Calculated properties

compound  symmetry  system  method  remark  surface energy [J/m²]
Mo$_{2}$WNb(110) slab  F$\bar{4}$3m, No. 216  6.7 Å thick  MACE-MPA-0 (machine-learned potential)  -  2.87
PdY$_{3}$(100) slab  Pnma, No. 62  10.4 Å thick  PBEsol  -  1.22
Ni$_{3}$Pt$_{2}$Fe$_{2}$(100) slab  C2/m, No. 12  12.2 Å thick  BEEF-vdW  doubtful: it includes the strain energy of another functional's geometry  2.16
Ni$_{4}$Pd$_{3}$Co$_{2}$(001) slab  C2/m, No. 12  11.0 Å thick  SevenNet-0 (machine-learned potential)  -  1.64
Ga$_{2}$AuRhSr(110) slab  P4/nmm, No. 129  6.5 Å thick  rev-vdW-DF2  doubtful: it includes the strain energy of another functional's geometry  1.20
WTa$_{2}$Ge$_{6}$(001) slab  C222, No. 21  20.1 Å thick  PBEsol  -  1.76
Ge$_{4}$C(11$\bar{2}$0) slab  R$\bar{3}$m, No. 166  7.4 Å thick  vdW-DF2  doubtful: it includes the strain energy of another functional's geometry  0.41
Zn5Se2Te3  Imm2  (100) surface, 6.3 Å film  HSE06  -  0.31
Al$_{2}$InNi$_{3}$(110) slab  P4/mmm, No. 123  6.2 Å thick  r²SCAN+rVV10  doubtful: it includes the strain energy of another functional's geometry  1.71
Bi$_{4}$Sc$_{5}$Se(110) slab  I4/mmm, No. 139  11.7 Å thick  r²SCAN  -  0.43
Ir$_{2}$TbB$_{2}$(010) slab  Fddd, No. 70  9.2 Å thick  MACE-MPA-0 (machine-learned potential)  -  1.83
MoSi$_{3}$C$_{4}$(010) slab  Cm, No. 8  7.7 Å thick  HISS  doubtful: it includes the strain energy of another functional's geometry  2.36
Nb$_{2}$Ta$_{8}$Zr(001) slab  C2/m, No. 12  14.3 Å thick  r²SCAN+D3(BJ)+SOC  doubtful: it includes the strain energy of another functional's geometry  3.12
InZrSc$_{2}$(100) slab  I4/mmm, No. 139  13.1 Å thick  r²SCAN  -  1.45
SnNi$_{2}$Ti$_{2}$(100) slab  P4$_{2}$/mnm, No. 136  13.5 Å thick  LDA  doubtful: it includes the strain energy of another functional's geometry  2.24
Al$_{3}$NiPt$_{2}$Hf$_{3}$(10$\bar{1}$0) slab  P$\bar{6}$2m, No. 189  12.2 Å thick  MACE-MPA-0 (machine-learned potential)  -  1.88
InPtMg(100) slab  I4mm, No. 107  15.6 Å thick  BEEF-vdW  doubtful: it includes the strain energy of another functional's geometry  1.08
CdPo(110) slab  F$\bar{4}$3m, No. 216  14.2 Å thick  PBEsol  -  0.22
Au$_{2}$ScMg(11$\bar{2}$0) slab  P6$_{3}$/mmc, No. 194  11.3 Å thick  r²SCAN  -  1.24
Fe$_{3}$Mn(0001) slab  P6$_{3}$/mmc, No. 194  7.8 Å thick  MEAM (force field)  -  1.91
Ag$_{3}$Au(010) slab  C2/m, No. 12  7.2 Å thick  PET-OMat-S (machine-learned potential)  -  0.88
MgTiAu4  Cmmm  (010) surface, 17.2 Å film  MS-PBEl  doubtful: it includes the strain energy of another functional's geometry  1.65
Rb2PdF3Br  Amm2  (110) surface, 3.6 Å film  HISS  doubtful: it includes the strain energy of another functional's geometry  0.11
Cu$_{6}$Pt$_{2}$Mn(100) slab  C2/m, No. 12  10.5 Å thick  HSEsol  not the ground state; doubtful: it includes the strain energy of another functional's geometry  1.76